Simulation summary

Q: What does hybrid DFT (HSE06) give for V_Ga + 2 H near the Al2SiO5/GaN(0001) interface (3.5 Å deep in GaN, interface 1, Ga-face (0001) GaN/Al2SiO5) (remark: one site in one model)?
A: The net spin moment (charge state +3) is 2 μB and the largest Hirshfeld spin of one atom, on N (charge state +3) is 0.83 μB.

Q: What does hybrid DFT (HSE06) give for substitutional tungsten (W_Zn) with additional hydrogen near the a-Al2O3/a-InGaZn4O7 heterointerface (0.0 Å into the a-Al2O3 from interface 1) (remark: one site in one model)?
A: The net spin moment (charge state +2) is 1 μB and the largest Hirshfeld spin of one atom, on W (charge state +2) is 0.75 μB.

Task: estimate the hybrid DFT (HSE06) result for interstitial In near the interface of amorphous Al2O3 on amorphous InGa3Zn2O8 (4.9 Å into the amorphous Al2O3 from interface 2, bonded to 5 O at charge +3, bonded to 2 O at charge +1) (remark: one site in one model; the defect moves or rebonds away from this site).
Answer: net spin moment (charge state +2) 1 μB, length of the In atom's shortest bond, to O (charge state +2) 2.123 Å, intrinsic atomic orbital (IAO) charge of the In atom (charge state +2) 1.01 e and largest Hirshfeld spin of one atom, on In (charge state +2) 0.49 μB

Q: What does hybrid DFT (HSE06) give for an N dangling bond (backed by two Si and one Ga) with O in place of the N near the interface of Si3N4 on the polar faces of GaN (1.1 Å into the amorphous Si3N4 from interface 1, the Ga face, (0001), of GaN against Si3N4) (remark: one site in one model)?
A: The net spin moment (charge state 0) is 0.00 μB, the length of the O atom's shortest bond, to Si (charge state 0) is 1.758 Å and the intrinsic atomic orbital (IAO) charge of the O atom (charge state 0) is -0.82 e.